PBEsol ΔSCF on r2SCAN geometries run on amorphous Al2O3 layer between (001)-oriented TaN electrodes with an additional 4.8 oxygen atoms per square nanometre, Al atom (bonded to 4 O at 1.74 to 1.79 Å; 3.6 Å into the amorphous Al2O3 from the electrode's outer plane) in a stack (remark: atoms' shifts narrowly missed their lab check; one small model of the interface; the stack has a lower, rebuilt form; the oxide's binding energies are probably too high) finished: binding energy of the aluminum 2p core level from the Fermi energy, calibrated using one experimental line = 74.89 eV